DFT results

Compound	System	Functional	Remark	Result
interstitial F in amorphous In-Ga-Zn-O with an In:Ga:Zn atomic ratio of 5:1:6	fluoride site at q = -1, F–Zn bond lengths 1.95, 2.10 and 2.32 Å, E_F at the CBM, referenced to ½F₂	DFT-r2SCAN	a learned potential made the glass; not checked against measurements; one site in one model	formation energy at charge -1 -2.99 eV
CCCCHO adsorbed on the Ru (101̄1) facet	-	optB88-vdW//rev-vdW-DF2	the same calculation in rev-vdW-DF2 missed its lab check	E_form (ref. CH₄(g), H₂O(g), H₂(g)) 4.44 eV
CHNH adsorbed on the Si-terminated TiSi(210) surface (b < c < a)	-	r2SCAN+rVV10//rev-vdW-DF2	the same calculation in rev-vdW-DF2 missed its lab check	E_form (ref. CH₄(g), NH₃(g), H₂(g)) 1.33 eV
Hf(NH₂)Br on Hf/N-terminated HfN(100)	-	r2SCAN+rVV10//rev-vdW-DF2	the same calculation in rev-vdW-DF2 missed its lab check; the program warned about an electronic state	E_f (vs. Hf(s), HBr(g), NH₃(g), H₂(g)) -3.83 eV